Computed values

- Li3In2 (space group R-3m, no. 166), (0001) in-plane biaxial strain of +1%, no out-of-plane cell relaxation: r2SCAN (remark: doubtful: the differences between the cells may be largely numerical noise or rounding) shortest distance from Li to its first shell of neighbours 2.779 Å
- Li2NiBr5 (space group Cm, no. 8): PBEsol shortest distance from Li to its first shell of neighbours 2.608 Å, longest distance from Li to its first shell of neighbours 2.675 Å